Calculated properties

ordered Sc0.125Ga0.875N in Cm | DD-r2SCANH with spin-orbit coupling | calculated E_gap 3.83 eV
In2GeS in I-42d | DD-r2SCANH with spin-orbit coupling | calculated E_gap 0.73 eV
RbPaF6 in Cmme | HSE06 | calculated E_gap 6.38 eV
PdGa7Rh8F48 in P-1 | r2SCAN0 | calculated E_gap 3.11 eV
InGa2N3 in P6_3mc, no spin | r2SCAN | calculated E_gap 0.94 eV
NaLaTi2O6 in R3 | G0W0 with spin-orbit coupling | calculated E_gap 4.07 eV
YSc5N6 in C2/m | r2SCAN | calculated E_gap 0.38 eV
wolframite-type ZnWO4 | HSEsol | calculated E_gap 4.48 eV
PrPdAu in C2/m | r2SCAN (remark: 4f levels left out) | calculated E_gap 0.00 eV
Mg15ZrSi16O48 in Cmm2 | HSE06 | calculated E_gap 1.46 eV
SrZn4O5 in P3m1 | DD-RSH-CAM with spin-orbit coupling | calculated E_gap 2.80 eV
Ti3Sn7O20 in Cmmm | r2SCAN+rVV10 | calculated E_gap 2.40 eV